DFT results

crystal  space group  case  theory  remark  result
NaPr(SeO₄)₂  P1̄, #2  antisite sodium on the praseodymium sublattice  r²SCAN with HSE06 band edges  further charges may be stable; 4f levels left out  (-1/-2) double acceptor level above the valence band 2.28 eV; (-1/-2) double acceptor level below the conduction band 3.50 eV
titanium tin oxide (Ti₂SnO₆)  P3̄1m, #162  antisite tin on the titanium sublattice, at the allowed chemical potentials that minimize its formation energy  r²SCAN with HSE06 band edges  -  defect formation energy at mid-gap 0.67 eV
MgSbS₂Br  C2/m, #12  -  r²SCAN+rVV10  -  single-layer ionisation potential 6.22 eV; electron affinity of the monolayer 4.20 eV; layer thickness between outermost atomic planes 4.27 Å; repeat distance per layer in the bulk 6.30 Å; d_min (interlayer, atom to atom) 3.03 Å
intermetallic Ni₇Ir  Fm3̄m, #225  (1 0 0) surface, terminated by Ni₃Ir over 4 Ni and, on the other side, terminated by 4 Ni over Ni₃Ir  DFT (r2SCAN)  -  average surface energy 2.55 J m-2; mean tensile surface stress averaged over in-plane directions 2.3 N/m
B₀.₉₂₃Ga₀.₀₇₇P  F4̄3m, #216  chemically disordered alloy  hybrid DFT (HSE06)  -  calculated E_g^SOC 1.86 eV; calculated band gap bowing parameter 1.58 eV
Sr₂Cu(PO₄)₂  C2/m, #12  (0 0 1) surface, terminated by O over O and Sr  DFT (r2SCAN)  -  surface energy 0.44 J m-2
B20 PtAl  P213  (100) surface, ending in PtAl over PtAl  DFT (r2SCAN)  -  surface energy 1.55 J m-2
La2TiO5  Pnma  self-trapped hole  DFT (r2SCAN)  -  energy gain upon self-trapping 0.90 eV; level energy relative to the VBM (E − E_VBM) 2.22 eV; structural distortion energy ΔE_dist 1.32 eV; hopping barrier 0.26 eV
VSbO₄  I4₁md, #109  (1 0 0) surface, terminated by O over VSbO₂  DFT (r2SCAN)  -  atom-projected moment m of the V atoms closest to the surface 0.84 Bohr magnetons
barium tin sulfide (BaSn₂S₅)  Pccn, #56  (0 1 1) surface, terminated by S over S and S, from the bulk band edges  r²SCAN+rVV10  -  electron affinity χ 4.31 eV
Cs3InP2  P-1  (110) surface, ending in Cs over Cs and 2 Cs, from the bulk band edges  hybrid DFT (HSE06)  -  electron affinity χ 0.61 eV
strontium tantalum oxide (Sr₃Ta₂O₈)  C2/c, #15  (0 0 1) surface, terminated by half a layer of Sr over O, from the bulk band edges  hybrid DFT (HSE06)  -  electron affinity χ 0.57 eV